DFT results

## zirconium boride (space group P6/mmm, No. 191), diffusion of interstitial Pd
optB86b-vdW on r2SCAN geometries results
remark: not checked against measurements; may not be converged with the cell's size
solution energy at the highest saddle (against bulk Pd): 10.82 eV

## TaN (space group P-62m), Mo migration by the interstitial mechanism
RPBE on r2SCAN geometries results
remark: not checked against measurements; may not be converged with the cell's size; a lower path may be missing
solution energy at the highest saddle (against bulk Mo): 10.93 eV

## hafnium metal (space group P6$_{3}$/mmc, No. 194), diffusion of interstitial Rh
PBEsol on r2SCAN geometries results
remark: not checked against measurements
solution energy at the highest saddle (against bulk Rh): 1.36 eV